First-principles data

formula; theory; result
Cmcm Ca3VN3(100) on P4/nmm LiOH(001); r2SCAN+rVV10; "work of separation 0.83 J/m²; shortest distance across 1.02 Å; interface dipole 0.50 eV"
HfN(100) [Fm-3m] deposited on TiAl3(001) [I4/mmm]; r2SCAN+rVV10; "work of separation 2.56 J/m²; shortest distance across 2.29 Å; contact potential -2.17 eV"